First-principles data

With QSGW, we obtain for Cd2ScBiO6 in R3 a computed band gap of 3.54 eV.